{"compound": "gamma-BrCu", "space_group": "F-43m, cubic", "experimental value": "formation enthalpy -104.6 kJ/mol (sphalerite)", "method": "LDA", "remark": "doubtful: it includes the strain energy of another functional's geometry", "ΔE_f [eV/atom]": -0.43}
{"compound": "tetragonal Si2Ti2Zr", "space_group": "I4/mmm, tetragonal", "method": "MACE-MPA-0 (machine-learned potential)", "ΔE_f [eV/atom]": -0.68}
{"compound": "orthorhombic Hf2Si4TaZr", "space_group": "Pmm2, orthorhombic", "method": "PET-OMat-S (machine-learned potential)", "ΔE_f [eV/atom]": -0.42}
{"compound": "cubic CsF3Pb", "method": "PBEsol", "ΔE_f [eV/atom]": -2.49}
{"compound": "trigonal CMoN2Ru2", "space_group": "P3m1, trigonal", "method": "PBE", "remark": "doubtful: it includes the strain energy of another functional's geometry", "ΔE_f [eV/atom]": 0.41}
{"compound": "monoclinic Al6As5P", "space_group": "Pm, monoclinic", "method": "PET-OMat-S (machine-learned potential)", "ΔE_f [eV/atom]": -0.50}
{"compound": "tetragonal GeH", "space_group": "P4_2/mmc, tetragonal", "method": "PET-MAD-S 1.6 (machine-learned potential)", "remark": "doubtful: it relaxed to a cell whose proportions differ from the given one's by over 8%", "ΔE_f [eV/atom]": 0.70}
{"compound": "tetragonal AlAs2Sc", "space_group": "P4/mmm, tetragonal", "method": "r2SCAN+rVV10", "ΔE_f [eV/atom]": -0.86}
{"compound": "Hf4TaC5", "space_group": "I4/mmm", "method": "MACE-MPA-0 (machine-learned potential)", "ΔE_f [eV/atom]": -0.97}
{"compound": "rhombohedral As2Ga7P5", "space_group": "R3m, rhombohedral", "method": "LAK", "remark": "doubtful: it includes the strain energy of another functional's geometry", "ΔE_f [eV/atom]": -0.54}
{"compound": "tetragonal Al12ScZr3", "space_group": "P4mm, tetragonal", "method": "r2SCAN", "ΔE_f [eV/atom]": -0.51}
{"compound": "tetragonal Ge5PtW2", "space_group": "P4/mmm, tetragonal", "method": "PW91", "remark": "doubtful: it includes the strain energy of another functional's geometry", "ΔE_f [eV/atom]": 0.49}